DFT results

Q: What does r2SCAN+rVV10 give for CoCp(CO)2 adsorbed on bare C54-TiSi2(001) (coverage 0.64 per nm², reacted: split into CoC5H5 (on Si and Ti), CO (on Ti) and CO (on Si and Ti), 2 Co-C bonds opened) (remark: not checked against measurements; the thin slab distorts; the surface is metastable, as it has a lower form; other products may be lower)?
A: The reactive adsorption energy from the gas (negative if exothermic) is -3.56 eV.

Q: What does rev-vdW-DF2 give for an Al(110) substrate with a pseudomorphic Ni coating (remark: the same calculation in r2SCAN+rVV10 missed its lab check on wetting; the program warned about an electronic state; includes a change of the substrate itself; a form with a torn or sheared substrate is lower)?
A: The energy released per atom on forming the first monolayer from free gas-phase atoms (positive if exothermic) is 5.39 eV.

Q: What does r2SCAN+rVV10//rev-vdW-DF2 give for the surface dissociation step CH3CCH* + * → CH3CC* + H* on Al/Ir-terminated IrAl(110) (remark: not checked against measurements)?
A: The energy of reaction with all species adsorbed separately is 0.47 eV.

Q: What does DD-PBE0 on HSE06 geometries give for Mo on Hf's site in monoclinic HfO2 in P21/c (charge -2, spin 1, about C1 symmetry, nucleus: Hf with 7 O at 2.03 to 2.25 Å, 3.16 Å from the atom with the most spin) (remark: hardly checked against measurements for such a metal; this charge is never the stable one; the isotropic part lacks core polarization)?
A: The isotropic component of the ¹⁷⁷Hf hyperfine tensor is 11.7 MHz and the dipolar ¹⁷⁷Hf hyperfine coupling constant T (A∥ = a_iso + 2T) is 0.25 MHz.

Task: estimate the ωB97M-V/C-PCM//B3LYP-D4 result for the aqueous cleavage of the Ge-Si bond of Ge(SiH3)(OH)2-SiH3 (a cluster model of SiGe) by NH3 (3 further explicit waters, etchant at 1 mol/L, an alternative to the lowest path found, associative path) (remark: this method missed its lab check; ωB97M-V's barriers for Ge and SiGe are far above those from measured etch rates).
Answer: activation free energy at 25 °C (largest rise from the reactants or any earlier minimum) 143.7 kJ/mol

Q: What does PBEsol ΔSCF on r2SCAN+rVV10 geometries give for a C atom (in a molecule with no bond to the surface; bonded to 2 O and C) of intact adsorbed CF3COOH on amorphous SiO2 with 4.1 Si-CH3 per nm² (coverage 0.69 per nm²) (remark: its lab check passed, but had no case like this; one small patch, and a learned potential made the glass; less sure, as electrons probably drifted into a level that the hole pulls down)?
A: The C 1s BE (vs. E_vac of the adsorbate-free surface, one-point calibration to experiment) is 294.54 eV.

Q: What does harmonic transition-state theory on rev-vdW-DF2 give for the reaction Rh(hfac)(CO)2* + H* → Rh(CO)2* + Hhfac* on Rh(111) (Hhfac: hexafluoroacetylacetone (enol), hfac: hexafluoroacetylacetonate) (remark: this method missed its lab check on barriers; the saddle is only one stage's, and another may be higher; DFT didn't follow the whole path)?
A: The log10 of the forward rate constant in s⁻¹ at 200 °C, per site at unit coverages is -0.8, the log10 of the forward rate constant in s⁻¹ at 300 °C, per site at unit coverages is 1.8, the log10 of the forward rate constant in s⁻¹ at 400 °C, per site at unit coverages is 3.7 and the log₁₀(k_−1/s⁻¹), reverse step, per site with θ = 1 for each reacting adsorbate, T = 300 °C is 4.9.

Task: estimate the RPBE ΔSCF on r2SCAN+rVV10 geometries result for a Zn atom (bonded to 2 Cl, and to 3 Cu of the surface) of intact adsorbed ZnCl2 on Cu(111) (clean surface) (coverage = 1.14/nm2) (remark: its lab check passed, but had no case like this; its calibration, in a metal, may not carry over; at best metastable, as a reacted form is lower).
Answer: Zn 2p3/2 binding energy (referenced to the Fermi level, calibrated to one measured line) 1021.58 eV